First-principles data

crystal & space group & system & method & remark & [E(slab + n N) − E(slab) − (n/2) E(N$_{2}$)]/n without ZPE [eV] \\
\hline
TaN (tantalum(III) nitride) & P$\bar{6}$m2 & freestanding 0.72-nm-thick (0001)-oriented thin film, 5-atomic-layer slab, Ta termination on both surfaces, ordered N overlayer adsorbed on the upper one at a coverage of 6.7 atoms/nm² & RPBE on rescaled r2SCAN geometries & not checked against measurements & -2.07 \\
TiN (titanium(III) nitride) & Fm$\bar{3}$m & freestanding 0.64-nm-thick (100)-oriented thin film, 3 atomic planes, ordered array of 5.6 N adatoms per nm² on the upper surface & RPBE on rescaled r2SCAN geometries & not checked against measurements & 1.52 \\
Cu (copper) & Fm$\bar{3}$m & freestanding 0.76-nm-thick (110)-oriented thin film, 6 atomic planes, ordered array of 5.5 N adatoms per nm² on the upper surface & RPBE on rescaled r2SCAN geometries & not checked against measurements & 1.46 \\
NiSi (nickel monosilicide) & Pnma & freestanding 0.84-nm-thick (001)-oriented thin film, 12 atomic planes, both surfaces ending in Si 0.59 Å above the adjacent Ni plane as cut, ordered N overlayer adsorbed on the upper surface at a coverage of 5.9 atoms nm⁻² & RPBE on rescaled r2SCAN geometries & not checked against measurements & 0.24 \\